Computed values

## α-cristobalite SiO2(101) with 4.9 NH2 per nm², etch step (*O)3SiF + HF(g) → (*O)2SiF2 + *OH (HF breaking the Si-O back bond, with a neighbouring group of the surface as the proton's relay), 1.63 nm² cell
HSE06-D3(BJ)//r2SCAN+rVV10 results
remark: not checked against measurements; the surface is metastable, as it has a lower form
adsorption energy of the pre-reaction complex (negative if exothermic): -0.63 eV
product energy relative to the separated reactants: -0.25 eV
relative energy of the product at the best site found (separated reactants as zero): -0.37 eV

## theta-aluminum oxide, (V_{Al}–N_{O}) defect complex, charge +4, at a 3-fold site of O, Cs symmetry, atom: the defect's N, with 3 O as neighbours
r²SCAN results
remark: the structure may be metastable in r2SCAN
on-site force constant along the stiffest axis (all other atoms fixed): 77.5 eV/Å²
on-site force constant along the intermediate principal axis (all other atoms fixed): 76.9 eV/Å²
minimum principal value of the onsite force-constant tensor Φ_ii (all other atoms clamped): 22.7 eV/Å²

## a-In-Zn-O (cation ratio In:Zn = 1:1), 21 O atoms (those within 4 Å of the defect) at an O vacancy with one H 3.6 Å away (charge -1; as H on metal; the missing O was bonded to 1 In and 3 Zn; the metals nearest to the vacant site are In at 2.0 Å, Zn at 2.1 Å, In at 2.4 Å, In at 2.6 Å and Zn at 3.1 Å)
r²SCAN results
remark: not checked against measurements; a learned potential made the glass; it may ionize in a larger cell; metals trap two of the electrons, and in HSE06 such forms are almost never as stable as charge +1; without the cell's charged background, about 0.2 eV higher per unit of positive charge
mean O 1s ΔBE (initial state, same atoms, defective minus defect-free): 0.03 eV

## cubic Y2O3 [Ia-3], N on O's site next to interstitial H, charge 0, C1 symmetry, local vibrational mode: the 2nd highest of 3, a bend or wag of H across its bond to N
HSE06 at r2SCAN's lattice results
harmonic wavenumber: 902 cm⁻¹

## gaseous CuCp(py), name: (cyclopentadienyl)(pyridine)copper
binary-encounter-Bethe (BEB) theory on G0W0 levels//ωB97X-D3(BJ) results
remark: not checked against measurements
⟨σ_ion v⟩ for Maxwellian electrons at kT_e = 2 eV: 1.8e-15 m³/s
⟨σ_ion v⟩ for Maxwellian electrons at kT_e = 3 eV: 9.5e-15 m³/s
⟨σ_ion v⟩ for Maxwellian electrons at kT_e = 5 eV: 4.7e-14 m³/s
⟨σ_ion v⟩ for Maxwellian electrons at kT_e = 10 eV: 2.2e-13 m³/s

## HF-mediated Al–O bond scission in the Al2O3 model cluster Al(OH)F(H2O)-OAl(OH)2(H2O) in water, 3 further explicit waters, etchant at 1 mol/L, a path on which the metal first binds the new group
LC-ωPBE-D3(BJ)/SMD//B3LYP-D4 results
remark: this method missed its lab check; includes the metal's uptake of water; the metal may hold too few waters; forms with a further bridge, which can be much lower, were left out
Gibbs free energy of the first transition state (Al-F bond formation) relative to the separated reactants at 25 °C: -5.4 kJ/mol

## Sc(C3H2O4)2(H2O)2⁻ (aq), octahedral, singlet, ligand bound by 4 carboxyl O; ligand, in any protonation state: malonate
B3LYP-D4/C-PCM with no outer waters results
distance from the most positive H to its bonded O atom: 0.971 Å
zero-point energy correction: 409.8 kJ/mol
coordination number of Sc: 6

## amorphous phase of In-Ga-Zn-O with 3:2:1 cation stoichiometry, O atom (bonded to 3 In at 2.03 to 2.07 Å), defect-free, quenched sample 4
HSE06 on r2SCAN geometries results
remark: such values missed their lab check; a learned potential made the glass
¹⁷O QCC (C_Q): 5.85 MHz